First-principles data

DFT (PBEsol) gives Ge2SnSiO8 (P1) (1 + 1 superlattice) a Θ_D (elastic) of 294.8 K.
GFN1-xTB (tight binding) predicts that Al4GaInP2As4 (Pmm2) (SL with (m, n) = (1, 1)) has a Θ_D (elastic) of 308.6 K.
MACE-MPA-0 (machine-learned potential) gives Al8Ni3Co (C2/m) a Θ_D (elastic) of 462.2 K.
PET-OMAD-S (machine-learned potential) gives HgZnSiSe2S2 (C2) (1 + 1 superlattice) a Θ_D (elastic) of 229.3 K.
DFT (PBE) gives CuAu-ordered Ga2AsP (SL with (m, n) = (1, 1)) a Θ_D (elastic) of 371.0 K.
DFT (PBEsol) gives Al2AsP (P3m1) (SL with (m, n) = (3, 3)) a Θ_D (elastic) of 442.6 K.
SevenNet-l3i5 (machine-learned potential) predicts that zinc metasilicate (ZnSiO3) (C2/m) has a Θ_D (elastic) of 556.0 K.
SevenNet-l3i5 (machine-learned potential) gives ZrHfN (Cmmm) (SL with (m, n) = (1, 1)) a Θ_D (elastic) of 316.7 K.
PET-OMat-S+D3(BJ) (machine-learned potential) predicts that MgInSiN3 (Cc) has a Θ_D (elastic) of 610.4 K.
PET-MAD-S 1.6 (machine-learned potential) predicts that ZnCdPdHf (Pmmm) has a Θ_D (elastic) of 237.1 K.
SevenNet-0 (machine-learned potential) gives CoRhRuTi (Pmmm) a Θ_D (elastic) of 296.2 K.
r2SCAN meta-GGA gives CuAu-ordered Ga2SbAs (SL with (m, n) = (1, 1)) (remark: doubtful: the k-mesh, or the interpolation on it, may be too coarse) a Θ_D (elastic) of 302.7 K.
DFT (PBEsol) gives InScN2 (P3m1) (SL with (m, n) = (1, 1)) a Θ_D (elastic) of 406.3 K.
MACE-MPA-0 (machine-learned potential) predicts that NbTaAg2O6 (R-3) (SL with (m, n) = (1, 1)) has a Θ_D (elastic) of 430.4 K.
MACE-MPA-0 (machine-learned potential) gives NbTaN2 (Imm2) (SL with (m, n) = (1, 1)) a Θ_D (elastic) of 534.1 K.
PET-OMAD-S (machine-learned potential) predicts that GaAlSbAs (Pc) (2 + 2 superlattice) has a Θ_D (elastic) of 287.7 K.
EAM (force field) gives Fe2PdPtNi4 (Pmm2) (1 + 1 superlattice) a Θ_D (elastic) of 320.4 K.
PET-OMat-S (machine-learned potential) predicts that SnMnCu2Se2S2 (Fmm2) (SL with (m, n) = (1, 1)) has a Θ_D (elastic) of 249.7 K.
SevenNet-0 (machine-learned potential) gives B2TaNbO8 (I-4m2) (SL with (m, n) = (1, 1)) a Θ_D (elastic) of 737.0 K.
MACE-MPA-0 (machine-learned potential) predicts that MnNi3Al2Zn2 (P4mm) (2 + 2 superlattice) has a Θ_D (elastic) of 401.0 K.
PET-OMat-S (machine-learned potential) gives Sn5PbLa2 (Pmmm) a Θ_D (elastic) of 201.6 K.
MACE-MPA-0 (machine-learned potential) gives Zr4C2SeS (P-6m2) (SL with (m, n) = (1, 1)) a Θ_D (elastic) of 513.0 K.
DFT (PBE) predicts that NaAgCl2 (P4/mmm) (1 + 1 superlattice) has a Θ_D (elastic) of 211.8 K.